With r2SCAN meta-GGA, we obtain for Li5TcO5 in #12 (remark: With all its spins parallel, the crystal lies 45 meV per spin above this order in r2SCAN, which is far less than in the model. So its spins don't follow the model, and none of these values can be relied on) a mean spins with what they induce (Tc) of 1.72 μB. With r2SCAN meta-GGA, we obtain for Cr2IrB2 in Immm a mean spins with what they induce (Cr) of 2.57 μB. With r2SCAN meta-GGA, we obtain for AgGaCr4S8 in #216 a mean spins with what they induce (Cr) of 3 μB. Calculations on Er3CoGaS7 in P63 with r2SCAN meta-GGA yield a mean spins with what they induce (Co) of 2.99 μB. With r2SCAN+rVV10, we obtain for LiRuCl2F4 in #113 a mean spins with what they induce (Ru) of 3 μB. Calculations on La3CoNi in #12 with r2SCAN meta-GGA yield a mean spins with what they induce (Co) of 0.46 μB. With r2SCAN meta-GGA, we obtain for LaGaIrO6 in #163 a mean spins with what they induce (Ir) of 2.83 μB. With r2SCAN+U, we obtain for Fe2V2O7 in #12 a mean spins with what they induce (Fe) of 4 μB.